First-principles data

We ran r2SCAN on V5Mo3 (P4/mmm) (+1.2% uniaxial strain along [001]) and found that its volume is 14.1 Å³ per atom.
We ran PBEsol on orthorhombic SnAuLaS3 (Cmcm, no. 63) and found that its volume is 25.2 Å³ per atom.